Calculated properties

formula & space group & case & functional & volume [Å³/atom] \\
\hline
orthorhombic O5 Sn1 W1 & Pmn2$_1$, no. 31 & under 9 GPa & PBEsol & 13.4 \\
rhombohedral Al1 Ga1 In2 Sb4 & R3m, no. 160 & - & PBEsol & 31.8 \\